Within r²SCAN, GdNi2Si2 in I4/mmm is found to have a mean Bader basin volume (Gd) of 16.2 Å³, a mean Bader basin volume (Ni) of 13.8 Å³ and a mean Bader basin volume (Si) of 15.6 Å³. Ag8Al3Sr3 in C2/m was studied in r²SCAN, where its mean Bader basin volume (Sr) equals 19.2 Å³, its mean Bader basin volume (Ag) equals 26.1 Å³ and its mean Bader basin volume (Al) equals 15.2 Å³.